Calculated properties

InGaAl4N6 [Cm], neutral N vacancy (site 5 of 6), 36-atom cell
functional: PBE+D3
remark: doubtful: the moment doesn't fit the electron count, so bands are partly filled on this k-mesh
net spin magnetic moment per cell: 0.672 μ_B
highest spin magnetic moment among all atomic sites: 0.053 μ_B

Sn3GeO8 [Immm], neutral missing tin atom (VSn) (site 2 of 2), 24-atom cell
functional: LDA
net spin magnetic moment per cell: 3.926 μ_B
highest spin magnetic moment among all atomic sites: 0.534 μ_B

Ga4TeSe2S [P3m1], neutral Ga vacancy (site 2 of 4), 32-atom cell
functional: PBE+D3
remark: doubtful
net spin magnetic moment per cell: 0.333 μ_B
highest spin magnetic moment among all atomic sites: 0.135 μ_B

HfO2 [P4_2/nmc], substitutional nitrogen on the oxygen site (NO), under +1% of biaxial strain in the (001) plane, 12.5% N
functional: PBE
net spin magnetic moment per cell: 1 μ_B
highest spin magnetic moment among all atomic sites: 0.504 μ_B

In3GaO6 [R3], neutral fluorine interstitial defect (F_i), 40-atom cell
functional: revPBE
net spin magnetic moment per cell: 1 μ_B
highest spin magnetic moment among all atomic sites: 0.141 μ_B

cubic perovskite RbMgF3 [Pm-3m], Sr substituting for Rb, 25% Sr
functional: PBEsol+D3
remark: doubtful
net spin magnetic moment per cell: 0.343 μ_B
highest spin magnetic moment among all atomic sites: 0.037 μ_B

Cd6S3Se2Te [P3m1], neutral missing cadmium atom (VCd) (site 1 of 6), 36-atom cell
functional: PBE
remark: doubtful: the moment doesn't fit the electron count, so bands are partly filled on this k-mesh
net spin magnetic moment per cell: 0.751 μ_B
highest spin magnetic moment among all atomic sites: 0.157 μ_B

TiSiO4 [P2/c], substitutional nitrogen on the oxygen site (NO) (next to 2 Si and 1 Ti), 12.5% N
functional: PBEsol
net spin magnetic moment per cell: 1 μ_B
highest spin magnetic moment among all atomic sites: 0.537 μ_B

Zr2SnBaO6 [Pmm2], substitutional gold on the tin site (AuSn), 1 in 4
functional: PBEsol
net spin magnetic moment per cell: 1 μ_B
highest spin magnetic moment among all atomic sites: 0.183 μ_B

AlB3N4 [Pm], neutral missing nitrogen atom (VN) (site 3 of 4), 32-atom cell
functional: rev-vdW-DF2
net spin magnetic moment per cell: 1 μ_B
highest spin magnetic moment among all atomic sites: 0.155 μ_B

Be2Zn3Se2Te3 [Cm], neutral Be vacancy (next to 1 Se and 3 Te), 30-atom cell
functional: WC
net spin magnetic moment per cell: 0.000 μ_B
highest spin magnetic moment among all atomic sites: 0.000 μ_B

CuPt-ordered GaAlAs2 [R3m], neutral As vacancy (next to 1 Al and 3 Ga), 64-atom cell
functional: PBE
remark: doubtful
net spin magnetic moment per cell: 0.500 μ_B
highest spin magnetic moment among all atomic sites: 0.029 μ_B

GaIn3Se3S [P3m1], neutral missing gallium atom (VGa), 32-atom cell
functional: PBE+D4
remark: doubtful
net spin magnetic moment per cell: 0.958 μ_B

Al2AsSb [R3m], neutral aluminum antisite on the antimony site (AlSb), 28-atom cell
functional: PBEsol+D3
remark: doubtful
net spin magnetic moment per cell: 0.194 μ_B
highest spin magnetic moment among all atomic sites: 0.048 μ_B

Ba2MnMoO6 [Fm-3m], N substituting for O, 16.7% N
functional: PBEsol
net spin magnetic moment per cell: 3.944 μ_B
highest spin magnetic moment among all atomic sites: 3.405 μ_B

Ti4CaP6O24 [R-3], neutral missing titanium atom (VTi) (site 1 of 2), 35-atom cell
functional: PBEsol
net spin magnetic moment per cell: 4 μ_B
highest spin magnetic moment among all atomic sites: 0.474 μ_B

Be3SrO4 [P-62c], substitutional potassium on the strontium site (KSr), 1 in 6
functional: PBEsol
remark: doubtful: the moment doesn't fit the electron count, so bands are partly filled on this k-mesh
net spin magnetic moment per cell: 0.852 μ_B
highest spin magnetic moment among all atomic sites: 0.104 μ_B

Li6CaCl8 [Fm-3m], Cd substituting for Li, 1 in 12
functional: LDA
remark: doubtful
net spin magnetic moment per cell: 0.013 μ_B
highest spin magnetic moment among all atomic sites: 0.005 μ_B

Zn3Mg2O5 [Cm], substitutional gold on the magnesium site (AuMg) (site 2 of 2), 16.7% Au
functional: WC
net spin magnetic moment per cell: 0.978 μ_B
highest spin magnetic moment among all atomic sites: 0.323 μ_B

WZrLi2O6 [R3], substitutional nitrogen on the oxygen site (NO) (site 1 of 2), 16.7% N
functional: PBE
net spin magnetic moment per cell: 1 μ_B
highest spin magnetic moment among all atomic sites: 0.479 μ_B

GaP, neutral missing phosphorus atom (VP), 32-atom cell
functional: TASK
remark: doubtful
net spin magnetic moment per cell: 1 μ_B
highest spin magnetic moment among all atomic sites: 0.079 μ_B

AlBN2 [P3m1], substitutional silicon on the boron site (SiB) (site 1 of 4), 8.33% Si
functional: r2SCAN
remark: doubtful
net spin magnetic moment per cell: 0.360 μ_B
highest spin magnetic moment among all atomic sites: 0.012 μ_B

C, substitutional boron atom (BC) in a sheet, under +2% of biaxial strain in its plane, 12.5% B
functional: r2SCAN
remark: doubtful
net spin magnetic moment per cell: 0.167 μ_B
highest spin magnetic moment among all atomic sites: 0.043 μ_B

HgCdSTe [P3m1], substitutional vanadium on the cadmium site, under +0.8% of biaxial strain in the (0001) plane (on the ordered crystal's own axes), 25% V
functional: r2SCAN
remark: doubtful: the moment doesn't fit the electron count, so bands are partly filled on this k-mesh
net spin magnetic moment per cell: 2.838 μ_B
highest spin magnetic moment among all atomic sites: 2.358 μ_B

Al2CuO4 [I4_1/amd], substitutional antimony on the copper site (SbCu), 1 in 4
functional: PBEsol
remark: doubtful
net spin magnetic moment per cell: 0.429 μ_B

AlInSc2N4 [Cm], neutral missing scandium atom (VSc) (site 2 of 2), 32-atom cell
functional: LDA
remark: doubtful: the moment doesn't fit the electron count, so bands are partly filled on this k-mesh
net spin magnetic moment per cell: 1.809 μ_B
highest spin magnetic moment among all atomic sites: 0.384 μ_B

Ti3Zn2O8 [R-3m], neutral zinc antisite on the titanium site (ZnTi), 26-atom cell
functional: PBEsol
remark: doubtful: the moment doesn't fit the electron count, so bands are partly filled on this k-mesh
net spin magnetic moment per cell: 1.839 μ_B
highest spin magnetic moment among all atomic sites: 0.258 μ_B

Na2H6SeSO10 [P1], substitutional lead on the sodium site (PbNa) (site 1 of 2), 1 in 4
functional: PBEsol
net spin magnetic moment per cell: 1 μ_B
highest spin magnetic moment among all atomic sites: 0.216 μ_B

zinc-blende ZnS [F-43m], substitutional copper on the zinc site (CuZn), 25% Cu
functional: PBEsol
remark: doubtful
net spin magnetic moment per cell: 0.312 μ_B
highest spin magnetic moment among all atomic sites: 0.111 μ_B

Zn2SSe [R3m], neutral Zn vacancy (next to 3 S and 1 Se), 28-atom cell
functional: PBE+D3(BJ)
remark: doubtful
net spin magnetic moment per cell: 0.264 μ_B
highest spin magnetic moment among all atomic sites: 0.071 μ_B

Co4YB [P6/mmm], substitutional hafnium on the yttrium site (HfY) (20-fold site), 1 in 6
functional: r2SCAN
remark: doubtful
net spin magnetic moment per cell: 25.8 μ_B

cubic SrF2 [Fm-3m], O substituting for F, 1 in 16
functional: PBEsol
net spin magnetic moment per cell: 1 μ_B
highest spin magnetic moment among all atomic sites: 0.491 μ_B